Computed values

[r2SCAN+rVV10] CoO2H (space group Pnnm), no spin: formation enthalpy = -1.29 eV/atom
[PBE] Na6Be2O5 (space group P-1): formation enthalpy = -1.74 eV/atom
[r2SCAN0] Cs2CaBeF6 (space group #225): formation enthalpy = -3.41 eV/atom
[r2SCAN+U+rVV10] CsCrBrCl2 (space group #127): formation enthalpy = -1.67 eV/atom